## (001)-oriented arsenopyrite FeAsS surface, terminated by As over S, from the bulk band edges
DFT (r2SCAN) results
ionization potential (IP): 5.3 eV

## (010)-oriented SrSiO3 surface (P2_12_12_1), terminated by O over O, from the bulk band edges
hybrid DFT (HSE06) results
ionization potential (IP): 8.9 eV